DFT results

At the GGA-PBE level, orthorhombic DyNi2Ge (space group Pnma, No. 62) shows an a-axis lattice constant of 7.122 Å, a b lattice parameter of 6.492 Å and a c lattice constant of 5.499 Å.
According to GGA-PBE, rhombohedral Pb2ZrSnO6 (space group R3m, No. 160) has an a-axis lattice constant of 5.883 Å, a c lattice constant of 14.66 Å, a crystallographic density Dx of 8.166 g/cm^3 and an average nearest-neighbor distance of 2.137 Å.